DFT results

Within r²SCAN+rVV10 shifted to the HSE06 gap, C12H10ClIN2 (space group No. 2) is found to have a 589 nm refractive index along an indicatrix axis inclined at 46° to a of 1.82, a 589 nm refractive index along an indicatrix axis inclined at 45° to a of 1.96 and a n(589 nm) at 30° from c of 2.36.
Within r²SCAN+U shifted to the HSE06 gap, La2CoRuO6 (space group P21/c) is found to have a 589 nm refractive index along an indicatrix axis inclined at 6° to a of 2.39, a nb(589 nm) of 2.46 and a refractive index at 589 nm nearly normal to the ab plane of 2.51.
Within r²SCAN+rVV10 shifted to the HSE06 gap, C8H6O4 (space group P21/c) is found to have a 589 nm refractive index along an indicatrix axis inclined at 47° to a of 1.76, a nb(589 nm) of 1.84 and a n(589 nm) at 16° from c of 1.85.
Within r²SCAN+rVV10 shifted to the HSE06 gap, KAgPuBr6 (space group P-31c) is found to have an ordinary refractive index at 589 nm of 1.73 and a refractive index along the c axis at 589 nm of 1.85.
Within r²SCAN+rVV10 shifted to the HSE06 gap, AgPmSrTe3 (space group No. 11) is found to have a n(589 nm) at 19° from c of 3.17, a 589 nm refractive index along an indicatrix axis inclined at 33° to a of 3.25 and a nb(589 nm) of 3.37.
La4O4S2Se (space group No. 38) was studied in r²SCAN shifted to the HSE06 gap, where its refractive index for 589 nm light polarised parallel to the a-axis equals 2.80, its nb(589 nm) equals 2.30 and its refractive index along the c axis at 589 nm equals 2.23.
Within r²SCAN+rVV10 shifted to the HSE06 gap, Dy3S8ScTl4 (space group No. 166) is found to have an ordinary refractive index at 589 nm of 2.79 and a refractive index along the c axis at 589 nm of 2.91.
Within r²SCAN+rVV10 shifted to the HSE06 gap, C25H24AgN8O3P (space group No. 1) is found to have a refractive index at 589 nm nearly normal to the bc plane of 1.76, a n(589 nm) at 37° from c of 1.78 and a n (λ = 589 nm, E at 22° to b) of 1.85.
Cl6PbRbY (space group No. 163) was studied in r²SCAN+rVV10 shifted to the HSE06 gap, where its ordinary refractive index at 589 nm equals 1.79 and its refractive index along the c axis at 589 nm equals 1.74.
Within r²SCAN+U shifted to the HSE06 gap, Cr2O8TcU (space group No. 65) is found to have a refractive index for 589 nm light polarised parallel to the a-axis of 3.35, a nb(589 nm) of 2.94 and a refractive index along the c axis at 589 nm of 3.55.
Within r²SCAN+rVV10 shifted to the HSE06 gap, BaCa2Cl8Sr (space group No. 10) is found to have a n(589 nm) at 28° from c of 1.66, a 589 nm refractive index along an indicatrix axis inclined at 29° to a of 1.67 and a nb(589 nm) of 1.69.
Within r²SCAN shifted to the HSE06 gap, AgAlCsF6 (space group No. 62) is found to have a refractive index for 589 nm light polarised parallel to the a-axis of 1.91, a nb(589 nm) of 1.54 and a refractive index along the c axis at 589 nm of 1.55.
Within r²SCAN+U shifted to the HSE06 gap, Mn6OF11 (space group C2) is found to have a 589 nm refractive index along an indicatrix axis inclined at 7° to a of 0.99, a refractive index at 589 nm nearly normal to the ab plane of 1.57 and a nb(589 nm) of 3.09.
GdInTe2 (space group No. 166) was studied in r²SCAN+rVV10 shifted to the HSE06 gap, where its ordinary refractive index at 589 nm equals 3.92 and its refractive index along the c axis at 589 nm equals 4.11.
IInO8Sc2 (space group No. 65) was studied in r²SCAN shifted to the HSE06 gap, where its refractive index for 589 nm light polarised parallel to the a-axis equals 2.00, its nb(589 nm) equals 1.92 and its refractive index along the c axis at 589 nm equals 2.06.
Within r²SCAN shifted to the HSE06 gap, H6LiMnRb2 (space group No. 164) is found to have an ordinary refractive index at 589 nm of 1.68 and a refractive index along the c axis at 589 nm of 1.71.
Within r²SCAN+U shifted to the HSE06 gap, KMnCl2F (space group P4/mmm) is found to have an ordinary refractive index at 589 nm of 1.71 and a refractive index along the c axis at 589 nm of 1.62.
Within r²SCAN+rVV10 shifted to the HSE06 gap, C8H6Cl2HgN4 (space group No. 13) is found to have a nb(589 nm) of 1.77, a n(589 nm) at 42° from c of 1.95 and a 589 nm refractive index along an indicatrix axis inclined at 42° to a of 2.10.
Within r²SCAN+rVV10 shifted to the HSE06 gap, TlBa2DyS5 (space group Cmc21) is found to have a refractive index for 589 nm light polarised parallel to the a-axis of 2.82, a nb(589 nm) of 2.54 and a refractive index along the c axis at 589 nm of 2.80.
Cd3O6Pu (space group No. 148) was studied in r²SCAN shifted to the HSE06 gap, where its ordinary refractive index at 589 nm equals 2.30 and its refractive index along the c axis at 589 nm equals 2.28.
Br7Cs2Ge2Rb (space group No. 12) was studied in r²SCAN+rVV10 shifted to the HSE06 gap, where its index of refraction at 589 nm for light polarized perpendicular to the ab-plane equals 2.28, its refractive index for 589 nm light polarised parallel to the a-axis equals 2.46 and its nb(589 nm) equals 2.50.
Within r²SCAN shifted to the HSE06 gap, Mn(BH4)2 (space group I41/acd) is found to have an ordinary refractive index at 589 nm of 1.72 and a refractive index along the c axis at 589 nm of 1.75.
Within r²SCAN shifted to the HSE06 gap, Ba3CdO9Pu2 (space group No. 164) is found to have an ordinary refractive index at 589 nm of 2.14 and a refractive index along the c axis at 589 nm of 2.17.
Within r²SCAN shifted to the HSE06 gap, O4SnW (space group No. 14) is found to have a nb(589 nm) of 2.38, a 589 nm refractive index along an indicatrix axis inclined at 25° to a of 2.44 and a n(589 nm) at 10° from c of 2.55.